When the band of the symmetric C-H stretch of CH3 bonded to C (mixed with the antisymmetric C-H stretch of CH3 bonded to N; one mode per cell) at the reacting site after the step O-H* + O-Hf(NEtMe)3* → (O)2Hf(NEtMe)2* + HNEtMe (earlier: Hf(NEtMe)4 binds at O-H and loses NEtMe as HNEtMe) on amorphous SiO2 with 4.1 OH per nm² (1.5 nm² cell) is calculated with r2SCAN+rVV10 (remark: one small patch, and a learned potential made the glass; the product may have lower forms), the mean length of the stretching bonds is 1.093 Å, the Cartesian force constant between the bond's two atoms (along the bond) is 29.8 eV/Å² and the share of the named motion in the band is 77 %.

We ran DFT-PBEsol on the band of the antisymmetric C-H stretch of CH3 bonded to Si (2 modes per cell) at the reacting site after the step SiH3CH3(g) → SiH2CH3* + H* (at the two atoms of one dimer (bare Si and bare Ge)) on clean Si(001)-2×1 (2.4 nm² cell) (remark: the product may have lower forms) and found that its mean length of the stretching bonds is 1.103 Å.